Computed values

## the gas-phase dissociative ionization e⁻ + BiI → Bi + I⁺ + 2 e⁻
ωB97M-V//ωB97X-D3(BJ) results
remark: not checked against measurements
Eth (thermochemical, 0 K): 12.39 eV

## antipolar orthorhombic ZrO₂ (space group Pbca) in which lanthanum and aluminum substitute for 6.25% and 6.25% of the cations, respectively, and 3.12% of the oxygen sites are left empty to compensate, stress-free, one quasi-random Zr28La2Al2O62 cell
r²SCAN+rVV10 results
average QTAIM atomic charge of La: 2.14 e
average QTAIM atomic charge of Zr: 2.68 e
average QTAIM atomic charge of Al: 2.59 e
average QTAIM atomic charge of O: -1.36 e

## gas-phase ion-pair formation e⁻ + AlMePh → AlPh⁺ + CH3⁻ + e⁻
B2GP-PLYP-D3(BJ)//ωB97X-D3(BJ) results
remark: not checked against measurements
Eth (thermochemical, 0 K): 9.38 eV

## NiSi (Pnma), interstitial platinum diffusion, axes b < a < c
PBEsol on r²SCAN geometries results
remark: not checked against measurements
migration energy along [010]: 2.82 eV
in-plane migration barrier, (100) plane: 3.09 eV
migration energy for three-dimensional diffusion: 3.09 eV
solution energy at the highest saddle point, relative to bulk Pt: 3.37 eV
ΔE (true interstitial − most stable form, on a host atom's site): 1.90 eV
Em for the direct interstitial mechanism, solute never residing on a host site: 0.99 eV

## methylated a-SiO₂ slab modeling SiOCH, bearing 2.8 Si-CH₃ groups and 1.4 OH groups per nm², bis(diethylamino)silane adsorbed, 1.45 nm² cell
r²SCAN+rVV10 results
remark: not checked against measurements; one patch of a glass that a learned potential made; the slab may have a lower form
molecular adsorption energy (negative if bound): -1.03 eV

## amorphous Si₃N₄ with surface densities of 4.3 NH₂ and 4.3 NH per nm², inhibitor layer of pyrrole (bound by pyrrole → C4H4N* + H*, opening a bond of the surface), 1.16 nm² cell
optB88-vdW//r²SCAN+rVV10 results
remark: r2SCAN+rVV10 missed its lab check on layers' densities and losses; one patch of a glass that a learned potential made; sensitive to the site; the slab has a lower form; this layer may not form
incremental reaction energy per molecule from 0 to 0.9 molecules per nm²: -2.06 eV

## reaction in water in which peracetic acid oxidizes the Si–Si bond of Si(SiH₃)(OH)F–SiH₃ (a molecular model of silicon), 3 further explicit waters, etchant at 1 mol/L, multistep oxidation
ωB97M-V/C-PCM//B3LYP-D4 results
remark: this method missed its lab check
free energy of the pre-reaction complex with respect to the isolated reactants at 25 °C: 23.3 kJ/mol
free energy of TS1 (Si–O formation with H transfer) relative to the isolated reactants at 25 °C: 55.7 kJ/mol
relative Gibbs energy of the intermediate adduct (25 °C, separated reactants taken as zero): 57.9 kJ/mol
relative free energy ΔG of transition state 2 (Si–O formation with rupture of Si–Si and O–O) at 25 °C with the separated reactants taken as zero: 74.8 kJ/mol
relative Gibbs energy of the post-reaction complex (25 °C, separated reactants as zero): -531.2 kJ/mol

## MoSi₂ (I4/mmm), substrate-free layer, 1.17 nm thick, parallel to the (001) plane, 9 atomic layers, both faces Si-terminated and cut 1.29 Å above the next Mo layer, with 9.7 Cl atoms/nm² adsorbed in an ordered layer on the top face
RPBE on rescaled r²SCAN geometries results
electronic density of states D(EF) per atom of the conducting material: 0.339 states/(eV atom)